Computed values

crystal & space group & case & method & remark & result & observed \\
\hline
caesium hexachloroplumbate(IV) & P3̄ & neutral Cl vacancy, calculated in a cell of 27 atoms & revM11 & doubtful & computed width of the largest electronic gap close to EF 5.501 eV & - \\
silicon(IV) oxide & C2/c & - & DD-RSH-CAM & - & computed width of the largest electronic gap close to EF 10.93 eV; computed HOMO-LUMO energy gap ΔEHL 10.93 eV & SiO2 (phase not stated): band gap = 9.0 eV (indirect) \\
Cd4Zn4S5Te3 & P3m1 & neutral Zn-on-Te antisite (next to 3 Cd and 1 Zn), 48-atom cell & HSE06 & - & computed width of the largest electronic gap close to EF 0.914 eV; computed HOMO-LUMO energy gap ΔEHL 0.914 eV & - \\
Be₄CdTe₈Zn₃ & P3m1 & neutral Be vacancy (site 2 of 4), calculated in a cell of 48 atoms & DD-RSH-CAM & doubtful: the moment doesn't fit the electron count, so bands are partly filled on this k-mesh & computed width of the largest electronic gap close to EF 1.687 eV; computed HOMO-LUMO energy gap ΔEHL 0.000 eV; total spin magnetic moment of the cell 1 Bohr magnetons; largest atomic spin magnetic moment 0.236 Bohr magnetons & - \\
CaScCuS2Te & Cmcm & - & HSE06 & - & computed width of the largest electronic gap close to EF 0.838 eV; computed HOMO-LUMO energy gap ΔEHL 0.838 eV & - \\
barium tetrafluoridobromate(III) & I4̄ & neutral Ba vacancy (12-fold site), calculated in a cell of 44 atoms & HSE06 & doubtful: the run may have ended in a false, metastable or unconverged electronic or spin state & computed width of the largest electronic gap close to EF 4.522 eV; computed HOMO-LUMO energy gap ΔEHL 0.000 eV & - \\
Hf₂S₅SeTi & - & 2D sheet & v2-sregTM & - & computed width of the largest electronic gap close to EF 0.709 eV; computed HOMO-LUMO energy gap ΔEHL 0.709 eV & - \\
AlGaN₄Sc₂ & I4̄ & - & DD-RSH-CAM & - & computed width of the largest electronic gap close to EF 4.621 eV; computed HOMO-LUMO energy gap ΔEHL 4.621 eV & - \\